According to DFT (r2SCAN), V_O in low-density a-InGaZnO4 (5.53 g/cm³) (168-atom sample no. 6) (remark: a learned potential made the glass; not checked against measurements) has a migration energy for long-range transport measured from the global-minimum site, charge state +2 of 1.23 eV.

According to ωB97M-V/C-PCM//B3LYP-D4, the aqueous cleavage of the P-O bond of PO(OH)2-OSi(OH)3 (a cluster model of phosphosilicate glass) by HF with H3O⁺ (3 further explicit waters, etchant at 1 mol/L, its parts already together, an alternative to the lowest path found, associative path) (remark: this method missed its lab check) has a largest free energy barrier at 25 °C measured from the reactants or any preceding minimum of 104.2 kJ mol⁻¹.

According to HSE06 on r2SCAN geometries, an H on metal at an O vacancy holding two H (charge 0) in amorphous indium gallium zinc oxide with an atomic ratio of In:Ga:Zn = 4:1:1 (remark: such values missed their lab check, which had only other elements; a learned potential made the glass; some sites include a lasting rearrangement of the glass) has a ²H nuclear quadrupole coupling constant C_Q (mean absolute value, 8 sites) of 0.047 MHz, a smallest absolute ²H quadrupole coupling constant C_Q among 8 sites of 0.017 MHz, a ²H C_Q magnitude (max. of 8 sites) of 0.079 MHz and a 1σ spread in the magnitude of C_Q(²H) across 8 sites of 0.022 MHz.

At the HSE06 on r2SCAN+rVV10 geometries level, an anatase cell of 8 TiO2 units with 1 of its titanium atoms replaced by hafnium (stress-free, space group P-42m) (remark: not checked against measurements) shows a calculated bandgap of 3.69 eV.

According to DFT (r2SCAN), an In atom (bonded to 4 O and 1 H; to 5 O without the defect; 2.03 Å from the defect) at an O vacancy holding one H (charge +1; as H on metal; the missing O was bonded to 1 In, 1 Ga and 2 Zn; nearest metals Ga at 1.7 Å, In at 2.2 Å, Zn at 2.9 Å, Zn at 3.0 Å and Zn at 3.0 Å) in amorphous indium gallium zinc oxide with an atomic ratio of In:Ga:Zn = 3:1:2 (remark: not checked against measurements; a learned potential made the glass; includes a lasting rearrangement of the glass; without the cell's charged background, about 0.2 eV higher per unit of positive charge; with the core hole its sign may differ) has an initial-state In 1s binding energy relative to the average for indium in the defect-free film of 0.44 eV and an initial-state In 1s core-level binding energy shift relative to the same atom in the defect-free structure of 0.29 eV.

According to optB88-vdW//r2SCAN+rVV10, the reaction HfCl4 → HfCl3* + Cl* on OH-terminated a-MoO3 (4.1 OH/nm²) as a model for molybdenum native oxide (1.46 nm² cell) (remark: r2SCAN+rVV10 missed its lab check on barriers; from a constrained structure, not a true saddle; one patch of a glass that a learned potential made) has an activation energy E_a referenced to the adsorbed state of 0.42 eV and a TS energy relative to separated reactants of -0.68 eV.

At the r2SCAN+rVV10 level, a gain peak (mostly the Si-H stretch of SiH3 bonded to O; the 2nd highest in wavenumber of 3 such) in the infrared difference spectrum (after less before, reacting groups only, field normal to the surface, 20 cm-1 line width) of the step O-H* + SiH3(NiPr2) → O-SiH3* + HNiPr2 on amorphous SiO2 with 4.1 OH per nm² (1.5 nm² cell) (remark: not checked against measurements; one small patch, and a learned potential made the glass; the product may have lower forms) shows a height-matched single-line IR intensity gained per simulation cell of 3.9 km/mol.

At the harmonic transition-state theory on r2SCAN+rVV10//rev-vdW-DF2 level, the Langmuir–Hinshelwood step TaH* + H* → Ta* + H2* on Si-terminated TaSi2(10-12) (remark: the same calculation in rev-vdW-DF2 missed its lab check on barriers; the surface itself rearranges) shows a log10 k_fwd (s⁻¹ per site, unit coverages) at 200 °C of -0.6, a log10 k_fwd (s⁻¹ per site, unit coverages) at 300 °C of 1.8 and a log10 k_fwd (s⁻¹ per site, unit coverages) at 400 °C of 3.5.